DFT results

| crystal | symmetry | theory | remark | formation energy per atom [eV/atom] |
|---|---|---|---|---|
| LaCoIrGe2 | I-4m2, #119 | HSE06 | - | -0.7 |
| V2PtC | R3m, #160 | LDA | doubtful: it includes the strain energy of another functional's geometry | -0.6 |
| Sr2ZnAl | R3m, #160 | PET-OMat-S (machine-learned potential) | - | -0.2 |
| TaW3Nb2 | Cmm2, #35 | PET-MAD-S 1.6 (machine-learned potential) | - | 0.0 |
| YLuPAsO8 | I-4m2, #119 | r²SCAN | - | -2.9 |
| IrPtAl4 | C2/m, #12 | r2SCAN+SOC | - | -0.8 |
| ZrRh2Ni | P4/mmm, #123 | AM05 | - | -0.6 |
| molybdenum triboride (MoB3) | R-3m, #166 | r2SCAN+SOC | - | -0.3 |